Computed values

According to r2SCAN, oxygen vacancy (V_O) close to the interface between amorphous HfO2 and amorphous In2O3 (interface 2, depth 5.3 Å into a-In2O3, 4 indium neighbors) (remark: one site in one model; shallow levels aren't counted; the defect moves or rebonds away from this site; a lower structure may be missing) has an only stable charge state within the gap of amorphous In2O3 of 2 e.